Computed values

We ran DFT (r2SCAN) on Y2Ni2CGe2 [C2/m] and found that its mean radius of the first coordination shell around the nickel site is 1.801 angstrom.
When Ni5S [C2/m] is calculated with DFT-PBEsol, the mean radius of the first coordination shell around the nickel site is 2.520 angstrom.
We ran DFT-PBEsol on Ni8In2Sb [C2/m] and found that its mean radius of the first coordination shell around the nickel site is 2.544 angstrom.
When AlNi [C2/m] is calculated with DFT (r2SCAN), the mean radius of the first coordination shell around the nickel site is 2.502 angstrom.